Calculated properties

r2SCAN predicts that C40 TaSi<sub>2</sub> (P6<sub>4</sub>22) has a Si–Si nearest-neighbor distance of 2.55 Å and a shortest Ta–Si bond length of 2.60 Å.
r2SCAN gives Ag2Ni2AsO6 (C2/m) a shortest As–O bond length of 1.80 Å, a shortest Ni–O bond length of 1.96 Å and a shortest Ag–O bond length of 2.10 Å.